## α-Ga2O3 (space group R-3c), Cu on Ga's site, neutral, 2 unpaired electrons
r2SCAN meta-GGA results
d(Cu–O) for the 3 closest O atoms: 1.97 Å
longitudinal force constant ΦL(Cu–O) for the 3 O atoms nearest to Cu: 5.1 eV/Å²
Cu–O distance (4th to 6th nearest O atoms): 2.04 Å
bond-stretching force constant k between Cu and its 4th through 6th closest O atoms: 3.0 eV/Å²